Calculated properties

transition-state theory on r²SCAN+rVV10 (no better than guessing on published processes) predicts that the initial uptake of HfCl4 after the inhibitor bis(dimethylamino)dimethylsilane (100 Pa; a layer with a one-molecule gap in each cell wherever it stays) on pristine Cu(111) against hydroxylated m-ZrO2(-111) carrying 4.5 μ-OH per nm² (gas-phase precursor at a pressure of 10 Pa) (remark: this method missed its lab check on sticking probabilities; first steps on ideal surfaces, not a film's selectivity; the limits are for a further step that takes 1 s or no time; this approach missed its lab check on selectivity; uptake on ZrO2 may be too high) has a lower limit of log10 of the uptake rate on Cu(111) over that on ZrO2 (150 °C) of -3.0, a lower limit of log10 of the uptake rate on Cu(111) over that on ZrO2 (250 °C) of -5.5, a upper limit of log10 of the uptake rate on Cu(111) over that on ZrO2 (150 °C) of 0.0 and a upper limit of log10 of the uptake rate on Cu(111) over that on ZrO2 (250 °C) of 0.0.